DFT results

rhombohedral YOF(011̄2)/tetragonal Mo₂N(101), which rearranged / r2SCAN+rVV10 (remark: this method missed its lab check) / film's static dielectric constant along the surface normal: 12.1
monoclinic HfO₂(101̄)/cubic NiAl(110) / r2SCAN+rVV10 (remark: this method missed its lab check) / film's static dielectric constant along the surface normal: 16.2
hexagonal BN(0001)/ML WSe₂ / r2SCAN+rVV10 (remark: this method missed its lab check) / film's static dielectric constant along the surface normal: 3.26
rhombohedral LiTaO₃(112̄0)/fcc Ni(100) / r2SCAN+rVV10 (remark: it rests on a soft mode; this method missed its lab check) / film's static dielectric constant along the surface normal: 51.5
I-42m Zr3GeO8(001) on Fm-3m TaC(100) / r2SCAN+rVV10 (remark: this method missed its lab check) / film's static dielectric constant along the surface normal: 15.7
Pnma CaZrO3(001) on Pm-3m NiAl(110) / r2SCAN+rVV10 (remark: this method missed its lab check) / film's static dielectric constant along the surface normal: 28.9
R-3c LaAlO3(01-12) on Fm-3m Pt(100) / r2SCAN+rVV10 (remark: this method missed its lab check) / film's static dielectric constant along the surface normal: 26.2
monoclinic Al₂O₃(100)/hexagonal WN(101̄0) / r2SCAN+rVV10 (remark: this method missed its lab check) / film's static dielectric constant along the surface normal: 8.11
cubic SrF₂(111)/face-centered cubic Rh(111) / r2SCAN+rVV10 (remark: this method missed its lab check) / film's static dielectric constant along the surface normal: 6.39
cubic SrF₂(111)/body-centered cubic Mo(110) / r2SCAN+rVV10 (remark: this method missed its lab check) / film's static dielectric constant along the surface normal: 6.39
B1 MgO(100)/hexagonal Ru(101̄0) / r2SCAN+rVV10 (remark: this method missed its lab check) / film's static dielectric constant along the surface normal: 9.83
rhombohedral YOF(0001)/graphene / r2SCAN+rVV10 (remark: this method missed its lab check) / film's static dielectric constant along the surface normal: 11.3